Calculated properties

## Bi₄S₃Te₃ [R3m], biaxially strained by +1% in the (0001) plane, cell otherwise fixed
PBE+D3(BJ) results
average nearest-neighbor distance: 2.965 Å
minimum first-shell coordination distance d_min of S: 2.785 Å
d_max from S to its first coordination shell: 3.018 Å